Simulation summary

tetragonal Co2MoTi3 (P4/mmm, #123) by HSE06 => volume 13.8 Å³ per atom
cubic AlCoIrHf (F-43m, #216) by r2SCAN-L => volume 14.9 Å³ per atom